Simulation summary

DFT-LDA predicts that Nb substituting for Si in chalcopyrite magnesium silicon phosphide (substitution level 1/10) has a net magnetic moment of the simulation cell (spin only) of 1 μ_B and a largest on-site spin moment of 0.620 μ_B.
PBEsol+SOC predicts that Fe substituting for Pt in 1T-platinum disulfide (substitution level 1/9) (remark: doubtful: the moment doesn't fit the electron count, so bands are partly filled on this k-mesh) has a net magnetic moment of the simulation cell (spin only) of 1.444 μ_B, a largest on-site spin moment of 1.201 μ_B and a maximum absolute local orbital moment of 0.079 μ_B.